Formula  Symmetry  Case  Functional  Adsorption energy of atomic hydrogen at the GGA-RPBE level [eV]
Al5Co6Fe  No. 65  (010)-oriented surface  RPBE  -0.44